DFT results

Formula  Space group  System  Method  Remark  Result
V3B2  P4/mbm  -  GGA-PBEsol  -  smallest principal value of the phonon-limited resistivity tensor at 300 K 6.62 μΩ cm; electrical resistivity anisotropy ratio (max/min) 1.69; ρ_ph(77 K) from Ziman's resistivity formula 0.32 μΩ cm; phonon-limited (1/ρ)(dρ/dT) at T = 300 K 0.482 % per K; Drude relaxation time at 300 K 31.7 fs; PBEsol plasma energy 4.11 eV
half-Heusler ZrIrAs  F-43m  temperature: 300  HSE06 hybrid DFT  -  maximum directional lattice thermal conductivity κ_lat at T = 300 K (BTE with HSE06 force constants) 15.74 W/m-K; isotopically pure mean κ_L at 300 K (HSE06, BTE) 16.15 W/m-K; relative weight of the four-phonon channel in the scattering of phonons that carry heat, from HSE06-based Boltzmann transport at 300 K 3.6 %; Λ at κ_cum/κ_L = 0.5 (HSE06 phonon BTE, 300 K) 58.4 nm; HSE06 lattice thermal conductivity in the a direction at 300 K from the phonon BTE 15.74 W/m-K; κ_lat along the b axis at 300 K from the phonon Boltzmann equation in HSE06 15.74 W/m-K
CsErO2  P63/mmc  -  r2SCAN meta-GGA  4f levels left out  theoretical band-gap energy 3.28 eV
Cu2CdGeTeS3  Cm  -  r²SCAN+rVV10  -  lattice thermal conductivity along the a axis at 300 K from the Boltzmann transport equation with r2SCAN 3.93 W/m-K; b-axis lattice thermal conductivity at 300 K from the Boltzmann transport equation with r2SCAN 3.67 W/m-K; lattice thermal conductivity along [001] at 300 K obtained by solving the BTE with r2SCAN force constants 3.44 W/m-K; Λ at κ_cum/κ_L = 0.5 (r2SCAN phonon BTE, 300 K) 129.2 nm; isotropic average of the lattice thermal conductivity tensor at 300 K without isotopic disorder (phonon Boltzmann equation, r2SCAN meta-GGA) 3.63 W/m-K; 4-phonon to total scattering rate ratio for heat-carrying modes (phonon BTE, r2SCAN, 300 K) 16.0 %
lutetium manganese titanium oxide Lu2MnTiO6  P21/c, no. 14  -  Boltzmann equation in r²SCAN+U  -  relative contribution of phonon coherences to the lattice thermal conductivity at 300 K (BTE, r2SCAN+U) 24.00 %; average frequency-normalised phonon broadening at 300 K from r2SCAN+U Boltzmann transport calculations 4.60 %
iron aluminum germanide Fe4AlGe  F-43m, no. 216  -  r2SCAN meta-GGA  -  G 64 GPa; Young modulus 162 GPa
tantalum molybdenum carbide TaMoC  C2/m, no. 12  -  the Boltzmann equation for a metal (on r²SCAN's electron-phonon coupling, with PBEsol's spin-orbit correction)  -  electronic mean free path ℓ at T = 300 K from r²SCAN, with any spin–orbit coupling correction included 8.4 nm; r2SCAN electron-phonon resistivity at 300 K, SOC-corrected where applicable 18.45 μΩ cm; r2SCAN resistivity of a square wire of width 8 nm at 300 K, including any spin-orbit correction 29.8 μΩ cm; Drude momentum relaxation time of electrons at 300 K in r2SCAN, with any spin-orbit coupling correction included 13.4 fs; electrical resistivity anisotropy ratio (max/min) 1.59; smallest principal value of the phonon-limited resistivity tensor at 300 K 14.54 μΩ cm
Sc2SiSe  R-3m  -  r2SCAN meta-GGA  -  net magnetic moment μ 0.00 μB per atom
barium digermanate (BaGe2O5)  Cmce, no. 64  -  r²SCAN, without spin-orbit coupling, over all directions  -  m_e* 0.33 m_0
Rh-Sn compound Rh2Sn  Pnma, no. 62  -  r2SCAN meta-GGA  -  hyperbolic bandwidth 0.00 eV; C* value in CIELAB colour space 6; L* value 80; a* (redness/greenness) 2; CIELAB yellow-blue coordinate b* 5; lowest of the three principal plasma energies 2.17 eV
NaDyO2  C2/c  -  r2SCAN meta-GGA  -  G 66 GPa; Young modulus 163 GPa
CaAcZn2  Fm-3m  -  GGA-PBEsol  -  volume 26.2 Å^3/atom
niobium nickel silicide Nb2NiSi2  C2/m, no. 12  (20-1) surface, no spin  r2SCAN meta-GGA  -  γ_surf 2.30 J m-2
strontium bismuth oxide SrBiO3  R3, no. 146  -  r2SCAN meta-GGA  -  net magnetic moment μ 0.00 μB per atom
bismuth scandium sulfide BiScS3  Pnma, no. 62  temperature: 300  derived from AMSET without the carriers' screening of phonons (r²SCAN's bands fitted to HSE06's, with spin-orbit coupling), and from the phonons' Boltzmann equation (r²SCAN+rVV10)  -  peak p-type ZT at 600 K with the lattice thermal conductivity scaled from 300 K 0.17
Co7Al3  C2/m  -  r2SCAN meta-GGA  -  mass per unit volume 7.17 g/cm3; energy relative to competing phases 34 meV per atom; cohesive energy per atom 4.67 eV atom⁻¹; DOS at the Fermi level 0.51 per eV per atom